crystal & theory & remark & result \\
\hline
single Si atom on suspended single-layer h-BN containing a double vacancy & HSE06-D3(BJ) on r²SCAN+rVV10 geometries & r2SCAN+rVV10 missed the one such barrier measured; only between two bound sites, not for getting free; leaving the opening costs more; partly strain, at r2SCAN+rVV10's lattice constant & through-sheet barrier measured from the most strongly bound site 0.83 eV \\
one Nb atom on free-standing monolayer InSe with one Se vacancy in the upper face & RPBE on r²SCAN+rVV10 geometries & not checked against measurements; the highest hop lies on one face, not in the crossing; assumes that the spin changes freely & activation energy for penetration of the sheet from its lowest-energy site 1.13 eV \\
lone strontium atom on a free-standing one-layer InSe membrane with one missing Se atom in the top face & RPBE on r²SCAN+rVV10 geometries & not checked against measurements; leaving the opening costs more; a lower state that displaces an atom of the sheet isn't counted & activation energy for penetration of the sheet from its lowest-energy site 1.38 eV \\
Y adatom on a free-standing 1T-PtS$_{2}$ monolayer with a nearest-neighbour S divacancy across the layer, one vacancy in the top and one in the bottom face & HSE06+rVV10 on r²SCAN+rVV10 geometries & not checked against measurements; the empty opening is metastable; leaving the opening costs more; a lower state that displaces an atom of the sheet isn't counted & activation energy for penetration of the sheet from its lowest-energy site 1.45 eV \\